Computed values

Formula  Space group  Theory  Result
V₂Re  P3̄m1  DFT-PBEsol  density of states within about 0.2 eV of the Fermi energy 0.602 states/eV per atom; average electron speed at the Fermi level 5.208 10⁵ m/s; Hill shear modulus 111.3 GPa; modulus of elasticity (Hill average) 293.7 GPa; C11 420.6 GPa; C12 176.0 GPa
B₅N₄Sb  I4̄m2  DFT (r2SCAN)  density of states within about 0.2 eV of the Fermi energy 0.118 states/eV per atom